Ba<sub>3</sub>BN<sub>3</sub> in #63, temperature: 900, bands: hse06, doping: 19; Boltzmann transport at a constant relaxation time (r2SCAN's bands fitted to HSE06's, with spin-orbit coupling); thermoelectric power from the band structure alone for 10¹⁹ holes/cm³ at 900 K 563 μV/K; conductivity mass of holes (p = 10¹⁹ cm⁻³, T = 900 K) 1.20 m₀; N<sub>v</sub>*K* (p-type, 10¹⁹ cm⁻³, 900 K) 3.3; maximum p-type power factor at 900 K (τ = 10 fs) 74.7 μW/(cm K²); best-axis power factor S²σ at optimal hole doping at 900 K for a relaxation time of 10 fs 134.3 μW/(cm K²); p-type power factor anisotropy at 900 K (best-axis peak over worst-axis value at the same doping) 3.2
AgCuB2Se4 in I-4, temperature: 900, bands: hse06, doping: 19; Boltzmann transport at a constant relaxation time (r2SCAN's bands fitted to HSE06's, with spin-orbit coupling); thermoelectric power from the band structure alone for 10¹⁹ holes/cm³ at 900 K 569 μV/K; conductivity mass of holes (p = 10¹⁹ cm⁻³, T = 900 K) 1.07 m₀; N<sub>v</sub>*K* (p-type, 10¹⁹ cm⁻³, 900 K) 4.2; maximum p-type power factor at 900 K (τ = 10 fs) 84.6 μW/(cm K²); best-axis power factor S²σ at optimal hole doping at 900 K for a relaxation time of 10 fs 101.3 μW/(cm K²); p-type power factor anisotropy at 900 K (best-axis peak over worst-axis value at the same doping) 2.0